Relaxed structures from a DFT study of the reaction MoO2Cl2* → MoOCl2* + O* on Si-terminated tetragonal MoSi2(112) precovered with 4.0 N(CH3)2 per nm²

They can include metastable forms and reference structures, such as a clean host or a free molecule. Learned potentials proposed many of the starting structures, and made any amorphous part.

A slab (C10H30Mo24N5Si60), relaxed in rev-vdW-DF2 with the first 48 atoms held:
129
Lattice="12.8556 0 0 -3.222 9.6417 0 0 0 25" pbc="T T F"
Si 3.178 3.18 6
Si 9.606 3.18 6
Si -0.039 6.394 6
Si 6.389 6.394 6
Si 3.172 9.608 6
Si 9.6 9.608 6
Si 5.609 2.397 6.673
Si 12.036 2.397 6.673
Si 2.392 5.611 6.673
Si 8.82 5.611 6.673
Si -0.825 8.825 6.673
Si 5.603 8.825 6.673
Mo 1.581 1.583 7.321
Mo 8.009 1.583 7.321
Mo 4.793 4.797 7.321
Mo 11.22 4.797 7.321
Mo 1.576 8.011 7.321
Mo 8.004 8.011 7.321
Si 3.982 0.769 7.968
Si 10.41 0.769 7.968
Si 0.765 3.983 7.968
Si 7.193 3.983 7.968
Si 3.977 7.197 7.968
Si 10.404 7.197 7.968
Si 3.196 3.199 8.641
Si 9.624 3.199 8.641
Si -0.02 6.413 8.641
Si 6.407 6.413 8.641
Si 3.191 9.627 8.641
Si 9.619 9.627 8.641
Mo 5.597 2.385 9.289
Mo 12.024 2.385 9.289
Mo 2.38 5.599 9.289
Mo 8.808 5.599 9.289
Mo -0.836 8.813 9.289
Mo 5.591 8.813 9.289
Si 1.57 1.571 9.937
Si 7.997 1.571 9.937
Si 4.781 4.785 9.937
Si 11.209 4.785 9.937
Si 1.564 7.999 9.937
Si 7.992 7.999 9.937
Si 4 0.787 10.609
Si 10.428 0.787 10.609
Si 0.784 4.001 10.609
Si 7.212 4.001 10.609
Si 3.995 7.215 10.609
Si 10.423 7.215 10.609
Mo 3.196 3.203 11.248
Mo 9.622 3.197 11.244
Mo 6.399 6.414 11.244
Mo -0.022 6.413 11.256
Mo 3.195 9.619 11.26
Mo 9.618 9.631 11.26
Si 2.4 5.619 11.841
Si 5.623 2.394 11.874
Si 12.041 2.4 11.866
Si 8.83 5.619 11.863
Si -0.818 8.824 11.875
Si 5.615 8.828 11.869
Si 1.569 1.587 12.749
Si 4.797 4.803 12.71
Si 1.559 8.031 12.749
Si 7.995 1.583 12.764
Si 11.203 4.789 12.766
Si 7.978 8 12.781
Mo 4.004 0.8 13.123
Mo 10.438 0.805 13.147
Mo 0.799 4.016 13.147
Mo 7.226 4.02 13.128
Mo 10.417 7.22 13.131
Mo 4.013 7.228 13.159
Si 3.155 3.18 13.817
Si 9.549 3.187 13.823
Si 6.36 6.386 13.831
Si 9.547 9.609 13.843
Si -0.115 6.439 13.851
Si 3.133 9.639 13.853
Si 2.315 5.761 14.277
Si 11.948 2.612 14.487
Si 5.498 2.667 14.481
Si 8.796 5.749 14.486
Si 5.58 8.982 14.491
Si -0.969 9.104 14.485
H 1.126 8.327 16.142
N 5.496 2.607 16.235
N -0.907 2.734 16.227
N 8.819 5.691 16.223
N 5.641 8.761 16.225
N -0.828 9.107 16.231
H 7.483 1.903 16.303
H 0.994 3.631 16.285
H 10.553 6.873 16.344
H 7.669 9.325 16.312
H 7.062 4.536 16.41
H 3.677 8.022 16.434
H 10.038 1.885 16.499
H 0.525 0.364 16.602
H 3.565 3.381 16.569
C 6.552 1.85 16.887
C 0.141 3.437 16.949
C 4.651 7.973 16.94
C 0.319 8.492 16.874
C 6.937 8.741 16.888
H 6.287 0.778 16.995
C 4.266 2.655 17.008
C 7.856 4.971 17.033
C 9.877 6.305 17
H 4.941 6.903 17.002
H 7.324 7.708 16.971
H 3.756 1.674 17.059
C 10.825 2.389 17.078
C -1.83 9.605 17.151
H -0.22 4.41 17.341
H 0.058 7.512 17.327
H 10.39 3.295 17.541
H 10.473 5.545 17.543
H 8.341 4.153 17.598
H 0.718 9.138 17.679
H 1.802 0.784 17.773
H 0.491 2.837 17.81
H 7.384 5.647 17.774
H 9.454 6.993 17.758
H -2.186 8.816 17.841
H 11.141 1.717 17.898
H 6.751 2.255 17.896
H 6.86 9.165 17.906
H 4.488 2.987 18.039
H 4.534 8.356 17.971
